First-principles data

(110) surface of silicon with every outermost atom terminated by a single hydrogen atom, etch step (*Si)(*SiH)2Si• + CH3Cl(g) → (*Si)(*SiH)2SiCl + CH3(g) (the dangling bond taking Cl from CH3Cl), simulation cell of 1.25 nm² by HSE06-D3(BJ)//r²SCAN+rVV10 with a ωB97M-V cluster correction (remark: not checked against measurements) -> pre-reaction adsorption energy (negative = favorable) -0.22 eV, net energy change from isolated reactants to isolated products -0.55 eV, relative energy of the adsorbed product state (separated reactants = 0) -0.66 eV, desorption energy of the gas-phase product 0.11 eV
Ge(100)-(2×1), with one H on each dimer atom, reaction Ge-H* + SiH(NMe2)3 → Ge-SiH(NMe2)2* + HNMe2 (ligand exchange on a hydrogen-ended surface), 1.28 nm² cell by r²SCAN+rVV10 (remark: not checked against measurements) -> adsorption energy prior to reaction, negative for binding -0.57 eV, E(separated products) − E(separated reactants) -0.06 eV, energy change from separated reactants to products still adsorbed on the surface 0.00 eV
bare NiO(100), etch step *Ni + *OH + HF(g) → *Ni-F + H2O(g) (HF turning OH into H2O; once the site has reacted with 1 HF), 1.38 nm² cell by HSE06-D3(BJ)//r²SCAN+rVV10 (remark: not checked against measurements; no Hubbard U) -> pre-reaction adsorption energy, negative for a bound state -1.11 eV, energy of reaction between the separated reactants and the separated products 0.46 eV
hydroxylated hexagonal La2O3(0001) surface with 10.0 OH/nm², reaction O-Ta(NMe2)4* + H2O → O-Ta(NMe2)3(OH)* + HNMe2 (co-reactant's ligand exchange; following O-H* + Ta(NMe2)5 → O-Ta(NMe2)4* + HNMe2; the grafted Ta is bonded to one O of the surface), A = 1.20 nm² per surface cell by ωB97M-V//r²SCAN+rVV10 (remark: not checked against measurements) -> adsorption energy prior to reaction, negative for binding -0.78 eV, E(separated products) − E(separated reactants) -0.43 eV, ΔE_rxn from the separated reactants to the separated products, at the most favourable site found -1.19 eV, energy change from separated reactants to products still adsorbed on the surface -0.97 eV, product desorption energy 0.54 eV
fluorine-terminated bixbyite-type Y2O3(111) with a F surface density of 3.1 nm⁻², ligand transfer F* + Al(CH3)3 → CH3* + AlF(CH3)2, which hands CH3 to a top Y atom (originally bonded to 3 O and 3 F), surface area of 1.94 nm² per cell by rev-vdW-DF2//r²SCAN+rVV10 (remark: not checked against measurements; the reagent may bind far more strongly at the surface's O) -> pre-reaction adsorption energy, negative for a bound state -1.49 eV
bare In0.5Ga0.5As(110) slab, etch step *AsH + HCl(g) → Cl (on 1 In) + *AsH-H (HCl splitting its H-Cl bond; once the site has reacted with 1 HCl), simulation cell of 1.46 nm² by RPBE//r²SCAN+rVV10 (remark: not checked against measurements; the alloy is an ordered stand-in) -> pre-reaction adsorption energy (negative = favorable) -0.23 eV, relative energy of the product (separated reactants = 0) 0.03 eV
hydroxylated wurtzite ZnO(0001) (5.6 bridging OH nm⁻²), reaction O-H* + AlMe2(OiPr) → O-AlMe(OiPr)* + CH4 (first ligand exchange), A = 1.08 nm² per surface cell by rev-vdW-DF2//r²SCAN+rVV10 (remark: not checked against measurements; the polar slab has an unscreened field) -> adsorption energy prior to reaction, negative for binding -2.66 eV, E(separated products) − E(separated reactants) -3.21 eV, ΔE_rxn from the separated reactants to the separated products, at the most favourable site found -3.61 eV, energy change from separated reactants to products still adsorbed on the surface -3.42 eV, product desorption energy 0.21 eV
β-Si3N4(0001) (θ_F = 6.0 nm⁻², θ_NH = 6.0 nm⁻²), ligand transfer F* + SiCl2(CH3)2 → Cl* + SiFCl(CH3)2, which hands Cl to a top Si atom (originally bonded to 3 N and 1 F), surface area of 1.50 nm² per cell by rev-vdW-DF2//r²SCAN+rVV10 (remark: not checked against measurements) -> pre-reaction adsorption energy, negative for a bound state -0.35 eV, energy of reaction between the separated reactants and the separated products 0.16 eV, reaction energy with products still adsorbed, relative to the separated reactants -0.27 eV, E_des of the gaseous product 0.43 eV
unpassivated clean GaN(10-10) surface, reaction B(C2H5)3(g) → B(C2H5)2* + C2H5* (dissociative adsorption; B(C2H5)2 goes to the N atom and C2H5 to the Ga atom) at two top atoms that face each other across a trough (bare Ga and bare N), A = 1.32 nm² per surface cell by rev-vdW-DF2//r²SCAN+rVV10 (remark: not checked against measurements) -> adsorption energy prior to reaction, negative for binding -1.42 eV, product energy referenced to the separated reactants -1.62 eV
clean AlN(0001) (2×2) Al-adatom surface, reaction AsH3(g) → AsH2* + H* (dissociative adsorption; AsH2 goes to the Al rest atom and H to the Al adatom) at an adatom and the nearest rest atom (bare Al and bare Al), in-plane supercell area of 1.00 nm² by rev-vdW-DF2//r²SCAN+rVV10 (remark: not checked against measurements) -> adsorption energy prior to reaction (negative values indicate binding) -1.02 eV, reaction energy from the separated reactants to the product, at the best site found -1.80 eV
pristine (110) facet of AlAs, reaction As(CH3)3(g) → As(CH3)2* + CH3* (dissociative adsorption; As(CH3)2 goes to the As atom and CH3 to the Al atom) at two bonded surface atoms (bare Al and bare As), in-plane supercell area of 1.36 nm² by r²SCAN+rVV10 (remark: not checked against measurements) -> adsorption energy prior to reaction (negative values indicate binding) -1.38 eV, final-state energy referenced to the separated reactants -1.17 eV
α-cristobalite SiO2(101) terminated by 4.9 non-geminal single silanol groups per nm², reaction O-Ni(acac)* + HCOOH → O-Ni(O2CH)* + Hacac (co-reactant's ligand exchange; following O-H* + Ni(acac)2 → O-Ni(acac)* + Hacac; the grafted Ni is bonded to one O and one OH of the surface), A = 1.63 nm² per surface cell by rev-vdW-DF2//r²SCAN+rVV10 (remark: not checked against measurements) -> adsorption energy prior to reaction, negative for binding -1.12 eV, E(separated products) − E(separated reactants) 0.70 eV, ΔE_rxn from the separated reactants to the separated products, at the most favourable site found 0.46 eV, energy change from separated reactants to products still adsorbed on the surface -0.16 eV, product desorption energy 0.86 eV
a-Si2N2O with coverages of 1.7 nm⁻² for NH2, 3.4 nm⁻² for OH and 3.4 nm⁻² for NH, etch step (*N)(*O)2Si(NH2) + HCl(g) → (*O)2SiCl(NH2) + *NH (HCl breaking the Si-N back bond), at the silicon atom that originally has 1.63 and 1.64 Å Si-O bonds and 1.71 and 1.72 Å Si-N bonds, losing the 1.72 Å bond, 1.18 nm² per cell by rev-vdW-DF2//r²SCAN+rVV10 (remark: not checked against measurements; a proton is already shared or passed in the adsorbed state; one patch of a glass that a learned potential made; one site of one small amorphous model; the surface is metastable, as it has a lower form) -> pre-reaction adsorption energy (negative = favorable) -0.79 eV
hydroxylated monoclinic HfO2(001), with 7.6 bridging OH per nm², reaction O-AlMe2* + H2O → O-AlMe(OH)* + CH4 (co-reactant's ligand exchange; following O-H* + AlMe3 → O-AlMe2* + CH4; the grafted Al is bonded to two O and one OH of the surface), 1.06 nm² cell by RPBE//r²SCAN+rVV10 (remark: not checked against measurements) -> adsorption energy prior to reaction (negative values indicate binding) -0.36 eV, net energy change from isolated reactants to isolated products -1.52 eV, energy of the separated products relative to the separated reactants for the best site identified -2.55 eV, relative energy of the adsorbed product state before desorption (separated reactants = 0) -1.32 eV, gaseous product desorption energy -0.20 eV
hydroxylated bixbyite In2O3(111), with 3.4 bridging OH per nm², reaction O-H* + InCl3 → O-InCl2* + HCl (first ligand exchange), 1.78 nm² cell by rev-vdW-DF2//r²SCAN+rVV10 (remark: not checked against measurements) -> adsorption energy prior to reaction, negative for binding -2.26 eV, E(separated products) − E(separated reactants) -0.27 eV, ΔE_rxn from the separated reactants to the separated products, at the most favourable site found -0.60 eV, energy change from separated reactants to products still adsorbed on the surface -0.69 eV, product desorption energy 0.42 eV
clean InAs(111)B-2×2, reaction Al(CH3)3(g) → Al(CH3)2* + CH3* (dissociative adsorption) at two atoms of one trimer (bare As and bare As), 1.92 nm² cell by HSE06-D3(BJ)//r²SCAN+rVV10 (remark: not checked against measurements) -> adsorption energy prior to reaction, negative for binding -0.90 eV, reaction energy relative to the separated reactants, product at the best site found -1.27 eV